With r2SCAN meta-GGA, we obtain for an O atom (bonded to 2 Ga and 1 Zn at 1.78 to 2.00 Å) in gallium zinc oxide (amorphous, 1 Ga per 5 Zn) (defect-free, quenched sample 1) (remark: such values missed their lab check; a learned potential made the glass) an electric quadrupole coupling constant C_Q of the O-17 nucleus of 5.12 MHz and an EFG asymmetry parameter η of 0.66.

Calculations on an O atom (bonded to 1 In and 3 Zn; 3.33 Å from the defect) at an O vacancy holding one H (charge +1; as H on metal; the missing O was bonded to 4 Zn; nearest metals Zn at 1.9 Å, Zn at 2.1 Å, Zn at 2.4 Å, Zn at 2.8 Å and Zn at 2.9 Å) in a-In–Ga–Zn–O with cation ratio In:Ga:Zn = 1:1:4 with LAK on r2SCAN geometries (remark: such values missed their lab check; a learned potential made the glass) yield an electric quadrupole coupling constant C_Q of the O-17 nucleus of -3.03 MHz.

Calculations on an O atom (neighbours Ga at 1.84 Å (which has 4 O), Ga at 1.88 Å (4 O), In at 2.24 Å (6 O); 3.07 Å from the defect) at an O vacancy holding one H (charge -1; as H on metal; the missing O was bonded to 1 In and 2 Zn; nearest metals Zn at 1.9 Å, In at 2.4 Å, Zn at 2.8 Å, Ga at 3.2 Å and Ga at 3.4 Å) in InGaZnO4 (amorphous, low density, 5.24 g/cm³) with LAK on r2SCAN geometries (remark: such values missed their lab check; a learned potential made the glass; metals trap two of the electrons, and in HSE06 such forms are almost never as stable as charge +1) yield an electric quadrupole coupling constant C_Q of the O-17 nucleus of 4.11 MHz and an EFG asymmetry parameter η of 0.89.

With HSE06 on r2SCAN geometries, we obtain for an O atom (bonded to 2 In and 1 Zn; 3.52 Å from the defect) at an O vacancy (charge +2; the missing O was bonded to 1 In and 3 Zn; nearest metals Zn at 2.2 Å, In at 2.3 Å, Zn at 2.5 Å, Zn at 2.5 Å and Zn at 3.4 Å) in amorphous In-Ga-Zn oxide (In:Ga:Zn = 3:1:2) (remark: such values missed their lab check; a learned potential made the glass) an electric quadrupole coupling constant C_Q of the O-17 nucleus of 5.69 MHz.

With r2SCAN with semicore states, we obtain for an O atom (bonded to 4 In at 2.10 to 2.26 Å) (the higher in coupling of 2 such) in a-In–Ga–Zn–O with cation ratio In:Ga:Zn = 10:1:1 (defect-free, quenched sample 3) (remark: such values missed their lab check; a learned potential made the glass) an electric quadrupole coupling constant C_Q of the O-17 nucleus of 2.11 MHz.

With r2SCAN meta-GGA, we obtain for an O atom (bonded to 2 In and 1 Ga; 2.81 Å from the defect) at an O vacancy holding one H (charge -1; as H on metal; the missing O was bonded to 1 In and 3 Ga; nearest metals Ga at 1.5 Å, Ga at 2.1 Å, Ga at 2.1 Å, In at 2.3 Å and In at 3.5 Å) in indium gallium oxide (amorphous, 1 In per 5 Ga) (remark: such values missed their lab check; a learned potential made the glass; metals trap two of the electrons, and in HSE06 such forms are almost never as stable as charge +1) an electric quadrupole coupling constant C_Q of the O-17 nucleus of 4.84 MHz and an EFG asymmetry parameter η of 0.39.

With r2SCAN with semicore states, we obtain for an O atom (bonded to 2 Ga and 1 Zn at 1.84 to 1.98 Å) in a-In–Ga–Zn–O with cation ratio In:Ga:Zn = 2:3:1 (defect-free, quenched sample 2) (remark: such values missed their lab check; a learned potential made the glass) an electric quadrupole coupling constant C_Q of the O-17 nucleus of 5.99 MHz.

Calculations on an O atom (bonded to 1 In and 2 Zn; to 2 In and 1 Zn without the defect; 2.90 Å from the defect) at an O vacancy holding two H (charge 0; as two H on metals; the missing O was bonded to 3 In and 1 Zn; nearest metals In at 2.1 Å, In at 2.1 Å, In at 2.1 Å, In at 3.3 Å and In at 3.8 Å) in a-In–Ga–Zn–O with cation ratio In:Ga:Zn = 4:1:1 with r2SCAN meta-GGA (remark: such values missed their lab check; a learned potential made the glass; includes a lasting rearrangement of the glass) yield an electric quadrupole coupling constant C_Q of the O-17 nucleus of 2.50 MHz and an EFG asymmetry parameter η of 0.30.

With r2SCAN meta-GGA, we obtain for an O atom (bonded to 2 Ga and 1 Zn; to 1 In, 1 Ga and 1 Zn without the defect; 1.89 Å from the defect) at an O vacancy holding one H (charge -1; as H on metal; the missing O was bonded to 2 Ga and 1 Zn; nearest metals Ga at 1.7 Å, Ga at 1.9 Å, Zn at 2.4 Å, Ga at 2.6 Å and Ga at 3.7 Å) in a-In–Ga–Zn–O with cation ratio In:Ga:Zn = 2:1:1 (remark: such values missed their lab check; a learned potential made the glass; the structure isn't a minimum in HSE06; metals trap two of the electrons, and in HSE06 such forms are almost never as stable as charge +1) an electric quadrupole coupling constant C_Q of the O-17 nucleus of -3.35 MHz and an EFG asymmetry parameter η of 0.47.

With LAK on r2SCAN geometries, we obtain for an O atom (bonded to 3 In and 1 Ga; 3.71 Å from the defect) at an O vacancy holding one H (charge -1; as H on metal; the missing O was bonded to 2 In and 2 Ga; nearest metals In at 2.0 Å, In at 2.3 Å, Ga at 2.3 Å, Ga at 2.3 Å and In at 2.9 Å) in amorphous In-Ga-Zn oxide (In:Ga:Zn = 3:2:1) (remark: such values missed their lab check; a learned potential made the glass; it may ionize in a larger cell; metals trap two of the electrons, and in HSE06 such forms are almost never as stable as charge +1) an electric quadrupole coupling constant C_Q of the O-17 nucleus of 3.64 MHz.

With LAK on r2SCAN geometries, we obtain for an O atom (bonded to 3 Zn; 3.37 Å from the defect) at an O vacancy (charge +2; the missing O was bonded to 2 Ga and 2 Zn; nearest metals Zn at 2.4 Å, Ga at 2.4 Å, Zn at 2.5 Å, Ga at 3.0 Å and Zn at 3.1 Å) in a-In–Ga–Zn–O with cation ratio In:Ga:Zn = 1:3:6 (remark: such values missed their lab check; a learned potential made the glass) an electric quadrupole coupling constant C_Q of the O-17 nucleus of 4.66 MHz.

With r2SCAN meta-GGA, we obtain for an O atom (bonded to 2 In and 1 Zn; 3.87 Å from the defect) at an O vacancy holding one H (charge -1; as H on metal; the missing O was bonded to 1 In, 1 Ga and 1 Zn; nearest metals In at 1.7 Å, In at 2.0 Å, In at 2.3 Å, Zn at 2.3 Å and Zn at 3.7 Å) in amorphous In-Ga-Zn oxide (In:Ga:Zn = 5:1:6) (remark: such values missed their lab check; a learned potential made the glass; the structure isn't a minimum in HSE06; metals trap two of the electrons, and in HSE06 such forms are almost never as stable as charge +1) an electric quadrupole coupling constant C_Q of the O-17 nucleus of 5.34 MHz and an EFG asymmetry parameter η of 0.19.

Calculations on an O atom (bonded to 4 Ga; 3.52 Å from the defect) at an O vacancy holding two H (charge 0; as two H on metals; the missing O was bonded to 3 Ga; nearest metals Ga at 1.8 Å, Ga at 2.0 Å, Ga at 2.4 Å, Ga at 2.8 Å and Zn at 3.2 Å) in a-In–Ga–Zn–O with cation ratio In:Ga:Zn = 1:4:1 with r2SCAN meta-GGA (remark: such values missed their lab check; a learned potential made the glass) yield an electric quadrupole coupling constant C_Q of the O-17 nucleus of 3.30 MHz and an EFG asymmetry parameter η of 0.50.

Calculations on an O atom (bonded to 2 In and 1 Ga; 3.49 Å from the defect) at an O vacancy holding one H (charge -1; as H on metal; the missing O was bonded to 2 In and 1 Ga; nearest metals In at 1.4 Å, In at 1.9 Å, Ga at 2.2 Å, In at 3.4 Å and In at 3.4 Å) in amorphous In-Ga oxide (In:Ga = 2:1) with HSE06 on r2SCAN geometries (remark: such values missed their lab check; a learned potential made the glass; metals trap two of the electrons, and in HSE06 such forms are almost never as stable as charge +1) yield an electric quadrupole coupling constant C_Q of the O-17 nucleus of 6.13 MHz.

Calculations on an O atom (bonded to 1 Ga and 3 Zn; 1.96 Å from the defect) at an O vacancy (charge +2; the missing O was bonded to 1 Ga and 3 Zn; nearest metals Ga at 2.1 Å, Zn at 2.2 Å, Zn at 2.2 Å, Zn at 2.2 Å and Ga at 3.0 Å) in gallium zinc oxide (amorphous, 1 Ga per 1 Zn) with r2SCAN meta-GGA (remark: such values missed their lab check; a learned potential made the glass; includes a lasting rearrangement of the glass) yield an electric quadrupole coupling constant C_Q of the O-17 nucleus of -3.81 MHz and an EFG asymmetry parameter η of 0.34.

With LAK on r2SCAN geometries, we obtain for an O atom (bonded to 5 In; to 4 In without the defect; 3.66 Å from the defect) at interstitial H (charge +1; as a hydroxyl; nearest metals In at 2.5 Å, In at 2.6 Å, In at 2.7 Å, In at 2.7 Å and In at 2.7 Å) in a-In2O3 (remark: such values missed their lab check; a learned potential made the glass) an electric quadrupole coupling constant C_Q of the O-17 nucleus of -1.51 MHz.